Calculated properties

Cu2C2N2SeS (Cm) by PET-OMAD-S (machine-learned potential) → formation energy per atom 0.22 eV/atom
Ti3FeCoZn (I4/mmm) by r2SCAN meta-GGA (remark: doubtful) → formation energy per atom -0.30 eV/atom
CsNa2H2F (Immm) by GGA-PBEsol → formation energy per atom -1.02 eV/atom
Hf2VTe6 (C2/m) by r2SCAN+D3(BJ) → formation energy per atom -0.77 eV/atom
LaFeSi2 (Cmcm) by rVV10 (remark: doubtful: it includes the strain energy of another functional's geometry) → formation energy per atom -0.56 eV/atom
Hf2Mo2C3Si (P3m1) by HSE06 hybrid DFT → formation energy per atom -0.48 eV/atom
Y3Ni2CuAl3 (P-62m) by DFT-LDA (remark: doubtful: it includes the strain energy of another functional's geometry) → formation energy per atom -0.54 eV/atom
CaMgAuIn (C2/m) by GGA-PBEsol → formation energy per atom -0.56 eV/atom
NiSn (P6_3/mmc) by SevenNet-l3i5 (machine-learned potential) → formation energy per atom -0.24 eV/atom [observed: NiSn (phase not stated): formation enthalpy = -62.7 kJ/mol (298 K)]
NbMo4SSe9 (Cm), sheet, 1 ML by HSE06+D3(BJ) (remark: doubtful: it includes the strain energy of another functional's geometry) → formation energy per atom -0.64 eV/atom
SrAg2GaGe (I4mm) by MACE-MPA-0 (machine-learned potential) → formation energy per atom -0.35 eV/atom
Be2HgZnSe4 (Cm) by GGA-PBEsol → formation energy per atom -0.54 eV/atom
GeC2N4 (Pn-3m) by DFT-LDA (remark: doubtful: it includes the strain energy of another functional's geometry) → formation energy per atom 0.13 eV/atom
scandium sesquiselenide (Sc2Se3) (R-3m), sheet, 1 ML by DFT-LDA (remark: doubtful: it includes the strain energy of another functional's geometry) → formation energy per atom -1.64 eV/atom
Sc2Pd2Sn (R-3m) by rMS-RPBEl (remark: doubtful: it includes the strain energy of another functional's geometry) → formation energy per atom -0.88 eV/atom
Hf2S3Se (P21/m) by PET-OMat-S (machine-learned potential) (remark: doubtful: it includes the strain energy of another functional's geometry) → formation energy per atom -1.52 eV/atom
RuIrO4 (Cmmm) by vdW-DF2 (remark: doubtful: it includes the strain energy of another functional's geometry) → formation energy per atom -1.21 eV/atom
Mn3FePt2Al6 (I4mm) by PET-OMat-S (machine-learned potential) → formation energy per atom -0.50 eV/atom
BaMnPtO6 (P312) by BLYP (remark: doubtful: it includes the strain energy of another functional's geometry) → formation energy per atom -1.59 eV/atom
HfZr3P3O (Immm) by MACE-MPA-0 (machine-learned potential) → formation energy per atom -1.55 eV/atom
WReS4 (Pmmn), sheet, 1 ML by r2SCAN meta-GGA (remark: doubtful: it includes the strain energy of another functional's geometry) → formation energy per atom -0.63 eV/atom
Rb2NaLiCu2As2 (Pm) by HSE06 hybrid DFT → formation energy per atom -0.45 eV/atom
Ag2ClI (I-42d) by r2SCAN meta-GGA → formation energy per atom -0.50 eV/atom
CdGaNO (Pca2_1) by DFT-LDA (remark: doubtful: it includes the strain energy of another functional's geometry) → formation energy per atom -0.96 eV/atom
Os3O6BrCl5 (Fmm2) by vdW-DF-cx (remark: doubtful: it includes the strain energy of another functional's geometry) → formation energy per atom -0.93 eV/atom
Cu2ZnGeTeSe3 (Cm) by r2SCAN meta-GGA → formation energy per atom -0.37 eV/atom
chalcopyrite GaAlAs2 (I-42d) by r2SCAN+SOC (remark: doubtful: it includes the strain energy of another functional's geometry) → formation energy per atom -0.54 eV/atom
HfZr2S2Se4 (Cm) by HSE06+D3(BJ) (remark: doubtful: it includes the strain energy of another functional's geometry) → formation energy per atom -1.64 eV/atom
Zr2TaGe2 (P4/mbm) by SevenNet-0 (machine-learned potential) → formation energy per atom -0.68 eV/atom
NbAu2 (P6/mmm) by HSE06 hybrid DFT (remark: doubtful: it includes the strain energy of another functional's geometry) → formation energy per atom -0.14 eV/atom
Ti3Mo2Zn (P4/mmm) by HSE06 hybrid DFT (remark: doubtful: it includes the strain energy of another functional's geometry) → formation energy per atom -0.10 eV/atom
Rh3CuNi4 (Cmmm) by SevenNet-l3i5 (machine-learned potential) → formation energy per atom 0.05 eV/atom